Formula & Symmetry & Functional & B$_{0}$ [GPa] \\
\hline
In$_{4}$Se$_{2}$S$_{3}$ & P$\bar{3}$m1, no. 164 & DFT (PBEsol) & 32 \\